Simulation summary

1. H-passivated Si(111) slab, one H per top Si atom, with 5.2 H per square nanometre adsorbed on it, removal of one surface atom as SiH4(g), 1.15 nm² cell: HSE06//r2SCAN+rVV10 (remark: not checked against measurements; a rebuilt layer, which a real surface needn't reach; an upper bound) E_rem, lowest value among the sites found, any ligands sourced from the surface 2.35 eV
2. the gas-phase reaction Te(NHtBu)2 → Te(NH2)(NHtBu) + Me2C=CH2: PBE0-D3(BJ) (remark: not checked against measurements) reaction enthalpy at 298 K 76.5 kJ mol⁻¹, reaction entropy change at 298 K, 1 bar 196 J/(mol K)
3. Al(C2H5)Br2 adsorbed on Al-terminated Al3Ti(110): optB88-vdW//rev-vdW-DF2 (remark: the same calculation in rev-vdW-DF2 missed its lab check; some starts fell apart, so it may be short-lived) adsorption energy (negative values indicate binding) -1.92 eV, E_f (vs. Al(s), HBr(g), CH4(g), H2(g)) -2.91 eV
4. bimolecular gas-phase exchange AlF3 + TiCl4 → AlClF2 + TiCl3F: ωB97M-V//ωB97X-D3(BJ) (remark: not checked against measurements) enthalpy of reaction at 298 K -5.2 kJ mol⁻¹, reaction Gibbs free energy (T = 100 °C, p = 1 bar) -13.6 kJ mol⁻¹, reaction Gibbs free energy (T = 200 °C, p = 1 bar) -16.0 kJ mol⁻¹, reaction Gibbs free energy (T = 300 °C, p = 1 bar) -18.5 kJ mol⁻¹, reaction Gibbs free energy (T = 400 °C, p = 1 bar) -21.0 kJ mol⁻¹
5. isolated Mo⁰–Ag⁰ atom pair, lowest electronic state found, relative to the separate atoms: scalar-relativistic CCSD(T) (remark: not checked against measurements; less sure, as one determinant describes the pair poorly) pair interaction energy at an interatomic distance of 0.45 Å 3882.8 eV, pair interaction energy at an interatomic distance of 1.8 Å 6.209 eV
6. InGaZnO4 (amorphous, low density, 5.53 g/cm³), Ga atom (bonded to 4 O at 1.83 to 1.85 Å), defect-free, quenched sample 4: r2SCAN with semicore states (remark: such values missed their lab check; a learned potential made the glass) gallium-71 quadrupolar coupling C_Q -9.1 MHz
7. reaction Ru(cymene)(chd)* → Ru(cyclo[C(C(CH3)2)CHCHC(CH3)CHCH])(chd)* + H* on Ru(0001) precovered with 10.1 H per nm², 1.59 nm² cell, chd: 1,3-cyclohexadiene, cymene: p-cymene: harmonic transition-state theory on r2SCAN+rVV10//rev-vdW-DF2 (remark: the same calculation in rev-vdW-DF2 missed its lab check on clean surfaces' barriers; the search may have missed a lower arrangement of the layer; may be too fast, as any rise to the separated fragments isn't counted) log10 of the forward rate constant in s⁻¹ at 200 °C 10.6, log10 of the forward rate constant in s⁻¹ at 300 °C 11.0, log10 of the forward rate constant in s⁻¹ at 400 °C 11.3
8. periodic (001) heterostructure of rutile-structured TiO2 and ZrO2, 7 and 1 cation planes in turn, stress-free, space group Pmna, the ideal rutile cell's axes a ≤ b, single domain at 0 K and fixed strain: GGA-PBEsol (remark: the same calculation in r2SCAN+rVV10 missed its lab check; undoped rutile TiO2 comes out much too soft) directionally averaged static relative permittivity ε_r 226, cross-plane static dielectric constant κ 347, total (electronic + ionic) dielectric constant along a 165, static dielectric constant along b 165, static permittivity parallel to the c axis 347
9. polar Pca2₁ phase of HfO2 with 9.38 cat.% Pb and compensating vacancies on 4.69% of O sites, stress-free, one quasi-random Hf29Pb3O61 cell: HSE06 hybrid DFT mean strain-clamped static permittivity, electronic plus ionic 23.3, clamped static relative permittivity along a (long axis) 20.9, b-axis static k value at fixed strain 22.8, low-frequency dielectric constant along [001], the polar axis, at constant strain 26.3
10. dissociation of SiH2I2* into SiHI2* and H* on the Si-terminated HfSi(210) surface (lattice parameters b < c < a): optB88-vdW//rev-vdW-DF2 (remark: the same calculation in rev-vdW-DF2 missed its lab check; it probably has a faster way to split) activation energy from the adsorbed reactant 0.21 eV, apparent activation energy relative to the gas-phase reactant -1.80 eV
11. initially bare Pt(110), after adsorbing 18.4 Cl per nm², reaction 1/2 Cl2(g) → Cl(surface), 0.87 nm² cell: r2SCAN+rVV10 (remark: this method missed its lab check; a rebuilt layer, which a real surface needn't reach; its electronic state is in doubt; r2SCAN+rVV10's magnetism here may be an artefact) integral reaction energy at this coverage, averaged from zero coverage -1.27 eV, average ΔE of reaction over the coverage range from 13.8 per nm² to the present coverage -0.81 eV
12. ZnF2(s) (P42/mnm), etch reaction ZnF2(s) + 2 C2H6(g) → Zn(C2H5)2(g) + 2 HF(g): HSE06-D3(BJ)//r2SCAN+rVV10 (remark: only r2SCAN+rVV10 has a lab check's verdict) ΔE_overall per atom removed 4.45 eV